Y₃RuI₃ (P2₁/m, No. 11) by r2SCAN => net magnetic moment μ 0.00 μB/atom
In₂AlP₃ (I4̄m2, No. 119) by derived from AMSET without the carriers' screening of phonons (r2SCAN's bands fitted to HSE06's, with spin-orbit coupling), and from the phonons' Boltzmann equation (r2SCAN) => figure of merit zT at 900 K and optimal electron doping, with κl scaled from its 300 K value 0.247
LaVN₃ (P1, No. 1) by r2SCAN => ρ_calc 5.98 g/cm^3, energy above the convex hull of competing phases 52 meV atom⁻¹, crystal binding energy relative to isolated atoms 5.85 eV per atom
NaSbTeO₆ (P3̄1c, No. 163), (0001)-oriented surface by r2SCAN (remark: may be polar) => surface energy per unit area 0.87 J m⁻²
Ruddlesden-Popper strontium orthotitanate by the Bethe-Salpeter equation (on r2SCAN's bands) => BSE binding energy of the lowest singlet exciton 0.437 eV, exciton singlet–triplet splitting 6.1 meV, lowest bright exciton oscillator strength for optimally polarised light 0.2 per nm³, first bright exciton's total oscillator strength 0.14 per nm³, energy of the first non-dark singlet exciton relative to the lowest singlet 23 meV, energy separation from S1 to the first bright excitonic state 23 meV
lithium tetracyanoborate (LiBC₄N₄) (P4̄3m, No. 215) by strained cells' stresses (r2SCAN) => AMSET input longitudinal modulus 37 GPa
lithium aluminum hexahydride (Li₃AlH₆) (R3̄, No. 148), (112̄0)-oriented surface by r2SCAN+rVV10 => surface energy per unit area 0.53 J m⁻²
rock-salt lead selenide, carriers: electrons by HSE06 => minimum direct CB1–CB2 splitting near the CBM (HSE06, up to 5 eV) 1.57 eV
Mn₄FeGe₃ (P3̄1m, No. 162), (0001)-oriented surface by r2SCAN => workfunction 4.14 eV
olivine-type CaMnGeO₄ by r2SCAN+U (remark: without scattering by spins) => a-axis lattice thermal conductivity κ_lat at room temperature (r2SCAN+U, phonon BTE) 3.91 W/m-K, lattice thermal conductivity along the b axis at room temperature (BTE, r2SCAN+U) 5.78 W/m-K, c-axis lattice thermal conductivity at room temperature from the Boltzmann transport equation with r2SCAN+U 6.29 W/m-K, maximum directional κL at room temperature from the r2SCAN+U phonon Boltzmann transport equation 6.29 W/m-K, orientation-averaged κph at room temperature with all elements monoisotopic (Boltzmann transport, r2SCAN with a Hubbard U correction) 5.38 W/m-K
CuAuIn₂Te₂Se₂ (C2, No. 5) by r2SCAN+rVV10 => atomic volume 28.4 Å3/atom
rock-salt BaO (Fm-3m), temperature: 300, carriers: holes, doping: 19 by r2SCAN => AMSET hole mobility along the second-best axis at room temperature 8 cm2/V·s, relative contribution of polar optical phonons to hole scattering in the pure crystal at room temperature 98 %, Fröhlich scattering rate for holes in the pristine material at room temperature 196.4 per ps, AMSET carrier mobility at a p-type doping level of 10¹⁹ cm⁻³ and T = 300 K 14 cm2/V·s, AMSET-predicted p-type electrical conductivity at a carrier density of 10¹⁹ cm⁻³ and T = 300 K 22 S/cm, AMSET best-axis power factor S²σ at optimal hole doping at room temperature 33.5 μW/(cm K²)
La₃IrSn (Pnma, No. 62), (001)-oriented surface by r2SCAN => surface energy per unit area 0.77 J m⁻²
TaMo2O6 (P42/mnm) by r2SCAN => shear modulus 96 GPa, Young's modulus of elasticity 253 GPa
Li4Ca2MgSi2N6 (C2/m) by r2SCANh, of the electrons alone, at long wavelengths => Δn 0.063, refr. index 2.069
TlRhTe₂ (R3̄m, No. 166) by r2SCAN+rVV10 => net magnetic moment μ 0.00 μB/atom